First-principles data

crystal; symmetry; system; functional; 50% quantile of the κ_L-weighted phonon frequency distribution [cm-1]; 90% quantile of the κ_L-weighted phonon frequency distribution [cm-1]
CdGaPS; R3m, No. 160; 300 K; DFT-r2SCAN; 48; 111
BaMgPF; P4/nmm; at 600 K; DFT-r2SCAN; 56; 218
BaO6Te2; Cmcm, No. 63; 600 K; DFT-r2SCAN; 132; 512
CuF6Ni; R-3, No. 148; 300 K; r2SCAN+U; 86; 216